HSE run on Hf4Fe3Ir (P4/mmm) (remark: doubtful) finished: E_form = -0.30 eV atom⁻¹